Simulation summary

Compound, Symmetry, Case, Method, Calculated bandgap energy [eV]
F2 Hf1 O6 P2, P-3m1, "freestanding sheet, 3 ML", rVV10, 4.74